First-principles data

With BEEF-vdW on rescaled rev-vdW-DF2 geometries, we obtain for Ru substituted for one Si atom 0.3 Å below the Si-terminated C49-TiSi2(021) surface (axes labelled so that a < c < b) (remark: the same calculation in rev-vdW-DF2 missed its lab check on pure metals; the real surface would probably be partly covered by its own adatoms) a substitutional energy of Ru at the Si site (μ_Ru and μ_Si from the pure solids) of 0.59 eV and a segregation energy ΔE_seg referenced to a like site 5.1 Å beneath the surface (negative values favour this site) of -0.18 eV.